Cl-terminated Si0.5Ge0.5(100)-(2×1) (one Cl per dimer atom), C atom (in C2H4; bonded to 2 H and C, and to Ge of the surface) of reacted C2H4 (inserted into a surface Ge-Si bond), adsorption density 0.82 nm⁻²
functional: PBEsol ΔSCF on r²SCAN+rVV10 geometries
remark: one random arrangement of the alloy; other products may be lower
C 1s binding energy (referenced to the vacuum level of the adsorbate-free surface, calibrated to one measured line): 289.72 eV

reaction Ir(EtCp)(cod)* → Ir(EtCp)* + cod* on Ir(211) precovered with 7.7 O per nm², 1.82 nm² cell, cod: 1,5-cyclooctadiene
functional: harmonic transition-state theory on RPBE//rev-vdW-DF2
remark: may be too fast, as any rise to the separated fragments isn't counted
log₁₀ of the forward rate constant kf (s⁻¹) at 200 °C: -3.6
log₁₀ of the forward rate constant kf (s⁻¹) at 300 °C: -0.5
log₁₀ of the forward rate constant kf (s⁻¹) at 400 °C: 1.6

ligand redistribution ReCl5(g) + SiH2Cl2(g) → ReHCl4(g) + SiHCl3(g)
functional: PBE0-D3(BJ)//ωB97X-D3(BJ)
remark: not checked against measurements; strong spin-orbit coupling is left out
enthalpy of reaction at 298 K: -31.3 kJ mol⁻¹

beta-Ga2O3 (space group C2/m), Fe replacing Ga adjacent to Mg replacing Ga (Fe_Ga–Mg_Ga), charge -1, spin 5/2, on the Ga site with 6 O at a mean 2.00 Å and the Ga site with 6 O at a mean 2.00 Å, about C1 symmetry, nucleus: Ga with 4 O at 1.81 to 1.87 Å, 3.26 Å from the atom with the most spin
functional: HSE06
remark: the isotropic part lacks core polarization
smallest-magnitude principal value of the ⁶⁹Ga hyperfine tensor: 8.40 MHz
intermediate-magnitude principal value of the ⁶⁹Ga hyperfine tensor: 9.05 MHz
⁶⁹Ga A-tensor eigenvalue of largest magnitude: 11.8 MHz

(0001) face of beta-Si3N4 bearing 6.0 chlorine atoms and 6.0 NH groups per square nanometer, etch step (*N)2(*NH)SiCl + HCl(g) → (*N)(*NH)SiCl2 + *NH (HCl breaking the Si-N back bond (to *N)), cell area 1.50 nm²
functional: rev-vdW-DF2//r²SCAN+rVV10
remark: r2SCAN+rVV10 missed its lab check on barriers; a higher saddle may lie on the way; the saddle covers only a later part of the step; the saddle may be that of another motion
activation energy from the adsorbed state: 2.59 eV
ΔETS vs. isolated reactants: 2.43 eV

w-AlN, Ta replacing Al (Ta_Al), charge state +1, 1 unpaired electron
functional: r2SCAN
off-center displacement of Ta: 0.19 Å

lone Zr adatom on stepped Pd(111) at the B step (triangular microfacet)
functional: transition-state theory on PBEsol
remark: the same calculation in r2SCAN+rVV10 missed its lab check on barriers; the adatom is metastable, as it's lower once it enters or rearranges the surface; the program warned about an electronic state
hop frequency per pathway on the terrace at 25 °C: 3e+10 s⁻¹
hop frequency per pathway on the terrace at 100 °C: 7.6e+10 s⁻¹

antipolar orthorhombic (Pbca) HfO2 with Sr on 6.25% of the cation sites and compensating vacancies on 3.12% of the O sites, clamped to the polar phase's (001) plane at -2% biaxial strain, in its own lowest orientation, one quasi-random Hf30Sr2O62 cell
functional: r2SCAN
remark: not checked against measurements
energy difference from the polar Pca2_1 film, E − E_film(Pca2_1): -56.2 meV per formula unit

amorphous Ga-Zn-O with Ga:Zn = 1:5, O atom (bonded to 4 Zn; 3.13 Å from the defect) at an O vacancy holding one H (charge +1; as H on metal; the missing O was bonded to 1 Ga and 2 Zn; nearest metals Ga at 1.7 Å, Zn at 1.9 Å, Zn at 2.1 Å, Ga at 3.2 Å and Zn at 3.2 Å)
functional: LAK on r²SCAN geometries
remark: such values missed their lab check; a learned potential made the glass
C_Q(¹⁷O): -1.26 MHz

reaction Rh(MeCp)(chd)* → Rh(chd)* + (MeCp)* on Rh(211) precovered with 11.2 H per nm², 1.78 nm² cell, chd: 1,3-cyclohexadiene
functional: harmonic transition-state theory on rev-vdW-DF2
remark: this method missed its lab check on clean surfaces' barriers; an adsorbate's ring lies on the surface, and has nearly left its metal; may be too fast, as any rise to the separated fragments isn't counted
log₁₀ of the forward rate constant kf (s⁻¹) at 200 °C: 10.5
log₁₀ of the forward rate constant kf (s⁻¹) at 300 °C: 11.0
log₁₀ of the forward rate constant kf (s⁻¹) at 400 °C: 11.3

Si(100)-(2×1):F with one F per dimer Si atom, one impact of a neutral 50 eV Ar atom, perpendicular incidence, impact site 0.1 Å from the centre of the largest hollow among the top atoms, path missing Si (1.2 Å below the top) by 1.89 Å and Si (2.5 Å below the top) by 0.15 Å, slab temperature 0 K, depth origin at the host's highest atom, increasing downward
functional: r²SCAN molecular dynamics
remark: one trajectory, not a mean
potential energy gain after 503.9 fs: 14.05 eV

monoclinic HfO2 (space group P21/c), O monovacancy adjacent to H in an interstitial position (V_O–H_i), 3-fold Hf-coordinated O site, mean distance 2.08 Å, total magnetic moment 1 μB for q = 0 and 0 μB for q = -1, metastable configuration for q = -1
functional: DD-r²SCAN
remark: one charge is never the lowest (negative U); one vibration describes it poorly; such values missed their lab check
Huang-Rhys parameter for charge state 0, from the relaxed geometry of charge state -1: 37
effective vibrational quantum ħΩ at charge 0 along the generalized coordinate Q between charge states 0 and -1: 42 meV
Huang-Rhys parameter for charge state -1, from the relaxed geometry of charge state 0: 22
effective vibrational quantum ħΩ at charge -1 along the generalized coordinate Q between charge states 0 and -1: 38 meV